Computed values

Neutral Si on the Mo site (SiMo) in NbWMo2Si8 (space group I4/mmm) (24-atom simulation cell, with respect to the elemental phases) was studied in PET-OMat-S (machine-learned potential), where its defect formation enthalpy ΔH_f equals 4.67 eV. Nb5Rh (space group P2/m) was studied in HISS+SOC, where its average volume per atom equals 17.0 Å^3/atom. Within r²SCAN, O-site S (SO) in β-plumbic oxide (1 of 16 replaced) is found to have a lattice parameter a of 5.072 Å, a cell length c of 3.440 Å, an average nearest-neighbor distance at the 3-coordinate dopant site of 2.523 Å and a ΔV_atom/V_atom of 3.989 %. Within r²SCAN, the (001) face of SrMgGe (space group Pnma) (slab thickness = 8.5 Å) is found to have an E_vac − E_VBM of 2.38 eV. The (11-20) face of SrAlSiH (space group P3m1) (slab thickness = 12.6 Å) was studied in r²SCAN, where its E_vac − E_VBM equals 4.16 eV. Within TPSS, a neutral Au interstitial (Au_i) in CaAu7 (space group Fm-3m) (calcium-rich, 32 atoms/cell) (remark: doubtful: it includes the strain energy of another functional's geometry) is found to have a defect formation enthalpy ΔH_f of 2.19 eV. W-site Ta (TaW) in tungsten tetrachloride oxide (space group I4) (1 of 5 replaced) was studied in rev-vdW-DF2, where its energy of substitution equals -0.87 eV. Br substituting for I in a sheet of ThNI (12.5% Br) was studied in GGA-PBEsol, where its E_vac − E_CBM equals 3.27 eV. MoFe4 (space group P-1) was studied in r²SCAN (remark: doubtful), where its lattice parameter a equals 2.932 Å, its b equals 4.819 Å, its cell length c equals 4.820 Å, its ρ equals 8.581 g cm⁻³, its average nearest-neighbor distance ⟨d_NN⟩ equals 2.502 Å and its Fe–neighbour distance averaged over the 14 closest atoms equals 2.688 Å. V3SeS3 (space group Cm) was studied in r²SCAN, where its E_f equals -1.18 eV atom⁻¹. Within r²SCAN, an isolated sheet of Mo3S5Te is found to have a lattice parameter a of 3.245 Å, a b of 16.77 Å and a thickness between the outermost atoms of 3.533 Å. Within rVV10, an isolated sheet of scandium orthotantalate (space group P2/m) (number of layers: 3) is found to have an E_vac − E_CBM of 4.76 eV. Within PBEsol+U, neutral B on the Fe site (BFe) in FeB2O4 (space group C2/c) (28 atoms/cell) (remark: not the ground state; doubtful: the moment doesn't fit the electron count, so bands are partly filled on this k-mesh) is found to have a total spin moment m_s of the cell of 11.99 μB and a maximum site-projected spin moment of 3.738 μB. Within HSE, a neutral vacant Mn site (VMn) (site 2 of 2) in Cs2Mn3Te4 (space group Ibam) (36 atoms/cell) (remark: not the ground state; doubtful: the k-mesh, or the interpolation on it, may be too coarse) is found to have a theoretical maximum gap around the Fermi energy of 1.741 eV. Within GGA-PBEsol, In2GeSTe2 (space group P3m1) is found to have an E_f of -0.24 eV atom⁻¹. A neutral As-on-In antisite (next to 4 P) in In4GaP4As (space group I-4m2) (30-atom cell, from the pure elements) was studied in HSE (remark: doubtful: it includes the strain energy of another functional's geometry), where its defect formation enthalpy ΔH_f equals 2.40 eV. The (100) face of ordered Mg0.5Hg0.25Zn0.25S (space group I-42m) (slab thickness = 8.5 Å) was studied in WC (remark: doubtful: it includes the strain energy of another functional's geometry), where its specific surface energy equals 1.26 J/m2. Within HSE12, Pt-site Ir (IrPt) (next to 12 Pt) in Pt7Sn (space group Fm-3m) (1 of 28 replaced) is found to have an electronic density of states near the Fermi level (within about 0.4 eV) of 0.648 states/eV per atom. The (110) face of Li4UO5 (space group I4/m) (slab thickness = 14.2 Å) was studied in r²SCAN, where its E_vac − E_CBM equals 3.41 eV. Pb-site Ta (TaPb) in rock-salt lead monoselenide (space group Fm-3m) (1 of 16 replaced) was studied in r2SCAN+rVV10 (remark: doubtful: it includes the strain energy of another functional's geometry), where its energy of substitution equals 2.60 eV. Within GGA-PBEsol, the (001) face of SrSnF6 (space group Fm-3m) (slab thickness = 4.4 Å) is found to have an E_vac − E_VBM of 8.68 eV. Within r2SCAN+D4, Se-site Sb (SbSe) (site 2 of 2) in selenium monosulfide (space group P2_12_12_1) (1 of 16 replaced) (remark: doubtful: it includes the strain energy of another functional's geometry) is found to have an energy of substitution of 0.21 eV. Within r²SCAN, the (10-10) face of Ni5Si (space group P-62m) (slab thickness = 14.7 Å) is found to have a vacuum work function of 4.58 eV. Within MACE-MPA-0 (machine-learned potential), CoNi3Cu4 (space group R3m) is found to have a second-order elastic constant C44 of 57.70 GPa, a ν_VRH of 0.310, a longitudinal wave velocity of the polycrystalline aggregate of 5.401 km s⁻¹, a transverse elastic wave velocity in the polycrystal of 2.834 km s⁻¹ and a Debye temperature (elastic) of 419.6 K.